According to r²SCAN, a pair made of Hf on the Y site and the Y vacancy (Hf<sub>Y</sub>–V<sub>Y</sub>) in cubic Y<sub>2</sub>O<sub>3</sub> (Ia-3) (net charge -2, on 6-fold Y (Y–O distance 2.28 Å) and 6-fold Y (Y–O distances 2.25 to 2.33 Å) sites) has a Bader charge of O (one atom 1.5 Å from the defect's centre) of -1.39 e, a Bader charge of O (one atom 1.6 Å from the defect's centre) of -1.37 e, a Bader charge of O (mean over 2 atoms 2.9 Å from the defect's centre) of -1.44 e, a Bader charge of Y (mean over 2 atoms 3.0 Å from the defect's centre) of 2.20 e, a Bader charge of O (one atom 3.0 Å from the defect's centre) of -1.42 e and a Bader charge of O (one atom 3.2 Å from the defect's centre) of -1.45 e.
According to r2SCAN+rVV10//rev-vdW-DF2, the elementary reaction CHCC* → CH* + C2* on the Sc–Si termination of ScSi(010) (indices for a cell with c < a < b) (remark: not checked against measurements) has a reaction energy (each species adsorbed separately) of 0.22 eV.
At the r²SCAN level, Zn on the Hf site (Zn<sub>Hf</sub>) in ZrHfO<sub>4</sub> (Pc) (spin state with total moment 1 μB for defect charge -1 and 0 μB for defect charge -2) (remark: one charge is never the lowest (negative U); such energies were too low in their lab check) shows a vertical emission energy if radiative (electron capture at charge -1) of 3.04 eV.
According to HSE, a pair made of substitutional N and substitutional Si (N<sub>Ge</sub>–Si<sub>Ge</sub>) in Ge (at the measured lattice, charge 0, spin 1/2, about Cs symmetry, nucleus: Ge with 4 Ge at 2.45 Å, 4.0 Å from the atom with the most spin) (remark: the isotropic part lacks core polarization) has an isotropic ⁷³Ge hyperfine coupling a of -15.9 MHz and an axial ⁷³Ge hyperfine coupling b (A∥ = a + 2b) of -2.06 MHz.
At the HISS level, N_O with an additional F near the a-SiO<sub>2</sub>/a-InGaZnO<sub>4</sub> interface, model 2 (at a depth of 1.5 Å in amorphous InGaZnO<sub>4</sub> from interface 1) (remark: one site in one model; shallow levels aren't counted; the defect moves or rebonds away from this site; includes a wider rearrangement of the stack; a more oxidized form may be more stable; its depth differs with its charge) shows a stable charge with the Fermi level at the CBM of amorphous InGaZnO4 of -1 e.
At the optB88-vdW//rev-vdW-DF2 level, SiH4 adsorbed on Si-terminated CoSi2(111) precovered with 2.7 Me-amd per nm² (1.49 nm² cell, Me-amd: N,N'-dimethylacetamidinate) (remark: the same calculation in rev-vdW-DF2 missed its lab check on clean surfaces; the layer rearranges into a lower form than its reference; the layer has a lower arrangement that the search missed; the clean surface's cell may differ in width) shows a change in adsorption energy from the clean surface (positive if weaker) of -0.26 eV.
At the r2SCAN+rVV10 on rev-vdW-DF2 geometries level, an ordered monolayer of the carboxylic acid C13H23F3O2 (R-COOH → RCOO* + ½ H2, R = 12,12,12-trifluorododecyl) on Al(111) (clean surface) (4.15 molecules/nm², 2 per cell) (remark: not checked against measurements) shows a work function of the uncoated surface of 4.15 eV.
According to r²SCAN, Mn on In's site in bixbyite In2O3 (Ia-3) (C2-symmetric In site, charge +1, 3 unpaired electrons) has a distance from Mn to O (the 2 nearest O) of 1.94 Å, a stretching force constant between Mn and O (the 2 nearest O) of 4.4 eV/Å², a distance from Mn to O (the 3rd to 4th nearest O) of 1.98 Å, a stretching force constant between Mn and O (the 3rd to 4th nearest O) of 2.4 eV/Å², a distance from Mn to O (the 5th to 6th nearest O) of 2.01 Å and a stretching force constant between Mn and O (the 5th to 6th nearest O) of 2.3 eV/Å².
According to r2SCAN+rVV10, the band of the O-H stretch of weakly hydrogen-bonded OH bonded to Si (one mode per cell) at the reacting site after the step O-H* + O-Hf(NEtMe)3* → (O)2Hf(NEtMe)2* + HNEtMe (earlier: Hf(NEtMe)4 binds at O-H and loses NEtMe as HNEtMe) on amorphous SiO<sub>2</sub> with 4.1 OH/nm² (1.5 nm² per periodic cell) (remark: such values missed their lab check in r2SCAN+rVV10; one small patch, and a learned potential made the glass; the product may have lower forms) has a harmonic wavenumber of 3761 cm-1 and a harmonic wavenumber with D in place of H of 2738 cm-1.
According to r²SCAN, one impact of a neutral 5 eV Cl atom on uncovered W(110) substrate (normal incidence, impact parameter 0.87 Å to a topmost W and 0.84 Å to a second W 2.1 Å below the top, T = 0 K, at maximum force on the projectile) (remark: not checked against measurements; one trajectory, not a mean) has a potential energy (relative to the slab at rest and the projectile far away) of 2.29 eV.
At the r²SCAN level, an O atom (bonded to 3 Ga; 3.72 Å from the defect) at an O vacancy (charge +2; the missing O was bonded to 3 Ga; nearest metals Ga at 1.9 Å, Ga at 1.9 Å, Ga at 2.0 Å, Ga at 3.1 Å and Ga at 3.2 Å) in a-Ga<sub>2</sub>O<sub>3</sub> (remark: not checked against measurements; a learned potential made the glass; without the cell's charged background, about 0.2 eV higher per unit of positive charge; with the core hole its sign may differ) shows an initial-state O 1s binding-energy shift (relative to its element's mean in the defect-free film) of 0.67 eV and an initial-state O 1s binding-energy shift (relative to the same atom without the defect) of 0.34 eV.
At the r²SCAN level, PtCoO2 (R-3m) (delafossite structure, in shear on (0001) along [0-110], other stresses relaxed) (remark: run without spin, though a magnetic state lies lower at the highest stress) shows a distance between the Pt-O neighbours that the load stretches most (at 38.5% shear strain) of 2.258 Å.